At the r²SCAN level, Zn4CoZr (Pmma, no. 51) shows a logarithmic derivative of the magnetic moment with respect to volume of 6.10 and a bulk modulus −V(∂P/∂V) of 116 GPa.

At the r²SCAN level, Co2NbB (P21/c, no. 14) shows a logarithmic derivative of the magnetic moment with respect to volume of 3.50 and a bulk modulus −V(∂P/∂V) of 240 GPa.

According to r²SCAN, AlFePt2 (I4/mmm, no. 139) has a logarithmic derivative of the magnetic moment with respect to volume of 0.31 and a bulk modulus −V(∂P/∂V) of 213 GPa.

According to r²SCAN, RhYCa2O6 (P21/c, no. 14) has a logarithmic derivative of the magnetic moment with respect to volume of 0.07 and a bulk modulus −V(∂P/∂V) of 150 GPa.

At the r²SCAN level, Fe5Pt (Cmmm) shows a logarithmic derivative of the magnetic moment with respect to volume of 0.39 and a bulk modulus −V(∂P/∂V) of 197 GPa.

At the r²SCAN level, RhSm3 (Pnma, no. 62) (remark: 4f moments left out) shows a logarithmic derivative of the magnetic moment with respect to volume of 4.07 and a bulk modulus −V(∂P/∂V) of 49.7 GPa.

At the r²SCAN level, BiSr3O6 (P21/c, no. 14) shows a logarithmic derivative of the magnetic moment with respect to volume of 0.25 and a bulk modulus −V(∂P/∂V) of 92.9 GPa.

At the r²SCAN level, Os2Ba3NaO9 (P63/mmc, no. 194) shows a logarithmic derivative of the magnetic moment with respect to volume of 0.06 and a bulk modulus −V(∂P/∂V) of 93.6 GPa.

According to r²SCAN, kappa-phase FeW4Hf9 has a logarithmic derivative of the magnetic moment with respect to volume of 7.29 and a bulk modulus −V(∂P/∂V) of 144 GPa.

According to r²SCAN, Ni7Cr (Fm-3m, no. 225) has a logarithmic derivative of the magnetic moment with respect to volume of 1.26 and a bulk modulus −V(∂P/∂V) of 202 GPa.

According to r²SCAN, Zn3CoSc (P-1, no. 2) has a logarithmic derivative of the magnetic moment with respect to volume of 4.27 and a bulk modulus −V(∂P/∂V) of 92.0 GPa.

At the r²SCAN level, Ga2CoMn (P4/mmm, no. 123) shows a logarithmic derivative of the magnetic moment with respect to volume of 1.84 and a bulk modulus −V(∂P/∂V) of 116 GPa.